{"formula": "cubic perovskite SrMoO₃", "case": "on the lattice of BaMoO3", "xc": "PBEsol", "average nearest-neighbor distance [Å]": 2.172, "Sr-site bond length averaged over the 12 nearest neighbours [Å]": 2.836}
{"formula": "TaNbB₂ (tantalum niobium boride)", "sg": "Amm2, No. 38", "case": "+2.25% shear strain between [001] and [100]", "xc": "PBEsol", "average nearest-neighbor distance [Å]": 2.119, "minimum first-shell coordination distance d_min of Nb [Å]": 2.381, "maximum first-shell bond length around niobium [Å]": 2.557}
{"formula": "HfSi₄C₅", "sg": "P3m1, No. 156", "case": "on the lattice of TiSi4C5", "xc": "PBEsol", "average nearest-neighbor distance [Å]": 1.884, "Hf-site bond length averaged over the 4 nearest neighbours [Å]": 2.072}
{"formula": "LuIn₃O₆ (lutetium indium oxide)", "sg": "Cm, No. 8", "case": "on the lattice of GaIn3O6", "xc": "PBE", "average nearest-neighbor distance [Å]": 2.103, "Lu-site bond length averaged over the 4 nearest neighbours [Å]": 2.165}
{"formula": "SrLuAl₄Ge₄ (strontium lutetium aluminum germanide)", "sg": "P2/m, No. 10", "case": "+2.4% biaxial strain in the (001) plane, other dimensions held", "xc": "PBE", "average nearest-neighbor distance [Å]": 2.682, "minimum first-shell coordination distance d_min of Al [Å]": 2.560, "maximum first-shell bond length around aluminum [Å]": 2.651}
{"formula": "HgCd3S2Se2", "sg": "P3m1", "case": "on the lattice of HgZn3S2Se2", "xc": "PBEsol", "average nearest-neighbor distance [Å]": 2.423, "Cd-site bond length averaged over the 4 nearest neighbours [Å]": 2.441}
{"formula": "YCl₃ (yttrium chloride)", "case": "isolated sheet, +0.75% biaxial strain in its plane", "xc": "PBE", "average nearest-neighbor distance [Å]": 2.660, "distance between the outermost atomic planes [Å]": 2.996, "minimum first-shell coordination distance d_min of Cl [Å]": 2.660, "maximum first-shell bond length around chlorine [Å]": 2.660}
{"formula": "Co4GeSi", "sg": "P-6m2", "case": "on the lattice of Pd4GeSi", "xc": "PBE", "average nearest-neighbor distance [Å]": 2.437, "average distance from the Co site to its first coordination shell [Å]": 2.777}
{"formula": "Ag3Li3Sn2", "sg": "Pmm2", "case": "on the lattice of Ag3Zn3Sn2", "xc": "PBE", "average nearest-neighbor distance [Å]": 2.838, "Li-site bond length averaged over the 10 nearest neighbours [Å]": 2.970}
{"formula": "intermetallic CaNi₂", "sg": "Fd3̄m, No. 227", "case": "on the lattice of CaPd2", "xc": "PBE", "average nearest-neighbor distance [Å]": 2.894, "Ni-site bond length averaged over the 6 nearest neighbours [Å]": 2.737}
{"formula": "BaSrIrO₄ (barium strontium iridium oxide)", "sg": "I4mm, No. 107", "case": "+2.4% biaxial strain in the (001) plane, other dimensions held", "xc": "PBEsol", "average nearest-neighbor distance [Å]": 2.173, "minimum first-shell coordination distance d_min of Ba [Å]": 2.522, "maximum first-shell bond length around barium [Å]": 2.854}
{"formula": "HfCl4", "sg": "P2/c", "xc": "r2SCAN+D3(BJ)", "remark": "doubtful", "average nearest-neighbor distance [Å]": 2.368}
{"formula": "BaAl₂TiO₆ (barium aluminum titanium oxide)", "sg": "P4/mmm, No. 123", "case": "on the lattice of BaAl2ZrO6", "xc": "PBE", "average nearest-neighbor distance [Å]": 2.012, "Ti-site bond length averaged over the 12 nearest neighbours [Å]": 2.533}
{"formula": "TaMo₃S₈ (tantalum molybdenum sulfide)", "sg": "P6̄m2, No. 187", "case": "+4.5% uniaxial strain along [0001], other dimensions held", "xc": "r2SCAN+D3(BJ)", "average nearest-neighbor distance [Å]": 2.420, "minimum first-shell coordination distance d_min of S [Å]": 2.412, "maximum first-shell bond length around sulfur [Å]": 2.442}
{"formula": "intermetallic TaTiRu₃Co₃", "sg": "P4mm, No. 99", "case": "-3% biaxial strain in the (001) plane, other dimensions held", "xc": "r2SCAN", "average nearest-neighbor distance [Å]": 2.518, "minimum first-shell coordination distance d_min of Co [Å]": 2.493, "maximum first-shell bond length around cobalt [Å]": 2.638}
{"formula": "SnGe₃Si₂N₈", "sg": "Pm, No. 6", "case": "+1.5% shear strain between [010] and [001]", "xc": "PBE", "average nearest-neighbor distance [Å]": 1.808, "minimum first-shell coordination distance d_min of Sn [Å]": 1.970, "maximum first-shell bond length around tin [Å]": 2.029}
{"formula": "PtNiSi₄ (platinum nickel silicide)", "sg": "R3̄m, No. 166", "case": "on the lattice of CoNiSi4", "xc": "PBEsol", "average nearest-neighbor distance [Å]": 2.248, "Pt-site bond length averaged over the 8 nearest neighbours [Å]": 2.366}
{"formula": "D022 NbAl₃", "case": "+2.25% biaxial strain in the (001) plane, other dimensions held", "xc": "PBEsol", "average nearest-neighbor distance [Å]": 2.766, "minimum first-shell coordination distance d_min of Al [Å]": 2.766, "maximum first-shell bond length around aluminum [Å]": 2.901}
{"formula": "Ti₄S₄Te₃Se", "case": "isolated sheet, +2.4% biaxial strain in its plane", "xc": "LDA", "average nearest-neighbor distance [Å]": 2.481, "distance between the outermost atomic planes [Å]": 3.101, "minimum first-shell coordination distance d_min of Se [Å]": 2.547, "maximum first-shell bond length around selenium [Å]": 2.547}
{"formula": "cubic perovskite SrNbO₃", "sg": "Pm3̄m, No. 221", "case": "-1.5% uniaxial strain along [110], other dimensions held", "xc": "PBE", "average nearest-neighbor distance [Å]": 2.182, "minimum first-shell coordination distance d_min of Sr [Å]": 2.830, "maximum first-shell bond length around strontium [Å]": 2.873}
{"formula": "Sb2Te3", "case": "sheet, +1% biaxial strain in its plane", "xc": "PBE", "average nearest-neighbor distance [Å]": 3.062, "distance between the outermost atomic planes [Å]": 7.341, "minimum first-shell coordination distance d_min of Sb [Å]": 3.027, "maximum first-shell bond length around antimony [Å]": 3.202}
{"formula": "W₅Mo₂N₇ (tungsten molybdenum nitride)", "sg": "P6̄m2, No. 187", "case": "+1.5% shear strain between [0001] and [11-20]", "xc": "PBEsol", "average nearest-neighbor distance [Å]": 2.152, "minimum first-shell coordination distance d_min of N [Å]": 2.131, "maximum first-shell bond length around nitrogen [Å]": 2.246}
{"formula": "W₂MoSi₆ (tungsten molybdenum silicide)", "sg": "C222, No. 21", "case": "-1.5% uniaxial strain along [001], other dimensions held", "xc": "PBEsol", "average nearest-neighbor distance [Å]": 2.529, "minimum first-shell coordination distance d_min of Si [Å]": 2.522, "maximum first-shell bond length around silicon [Å]": 2.676}
{"formula": "Ga₂CS", "sg": "P3m1, No. 156", "case": "+2.4% biaxial strain in the (10-10) plane", "xc": "PBEsol", "remark": "doubtful", "average nearest-neighbor distance [Å]": 2.097, "minimum first-shell coordination distance d_min of Ga [Å]": 1.991, "maximum first-shell bond length around gallium [Å]": 2.071}
{"formula": "Na₄SSe", "sg": "Amm2, No. 38", "case": "on the lattice of Ag4SSe", "xc": "PBE", "average nearest-neighbor distance [Å]": 2.784, "average distance from the Na site to its first coordination shell [Å]": 2.955}
{"formula": "Ti₃V₃C₂N₄", "sg": "C2/m, No. 12", "case": "+2.4% biaxial strain in the (001) plane, other dimensions held", "xc": "PBE", "average nearest-neighbor distance [Å]": 2.052, "minimum first-shell coordination distance d_min of Ti [Å]": 2.055, "maximum first-shell bond length around titanium [Å]": 2.226}
{"formula": "Fe2Pt3Pd3", "sg": "P4mm", "case": "on the lattice of Fe2Pt3Ni3", "xc": "PBEsol", "average nearest-neighbor distance [Å]": 2.580, "Pd-site bond length averaged over the 12 nearest neighbours [Å]": 2.603}
{"formula": "ZnN₂O₆", "sg": "Pa3̄, No. 205", "case": "-4.5% biaxial strain in the (110) plane, other dimensions held", "xc": "PBEsol", "average nearest-neighbor distance [Å]": 1.345, "minimum first-shell coordination distance d_min of N [Å]": 1.252, "maximum first-shell bond length around nitrogen [Å]": 1.256}
{"formula": "purple plague (AuAl2)", "sg": "Fm-3m", "case": "on the lattice of AuGa2", "xc": "PBEsol", "average nearest-neighbor distance [Å]": 2.635, "Al-site bond length averaged over the 4 nearest neighbours [Å]": 2.635}
{"formula": "intermetallic FeGa₃", "sg": "P4₂/mnm, No. 136", "case": "on the lattice of IrGa3", "xc": "PBEsol", "average nearest-neighbor distance [Å]": 2.456, "Fe-site bond length averaged over the 8 nearest neighbours [Å]": 2.508}
{"formula": "PrCo₂Si₂ (praseodymium cobalt silicide)", "sg": "I4/mmm, No. 139", "case": "on the lattice of PrAg2Si2", "xc": "PBE", "average nearest-neighbor distance [Å]": 2.573, "Co-site bond length averaged over the 4 nearest neighbours [Å]": 2.358}
{"formula": "Ba₂BiTaO₆ (barium bismuth tantalum oxide)", "sg": "Amm2, No. 38", "case": "on the lattice of Pb2BiTaO6", "xc": "PBEsol", "average nearest-neighbor distance [Å]": 2.149, "Ba-site bond length averaged over the 3 nearest neighbours [Å]": 2.772}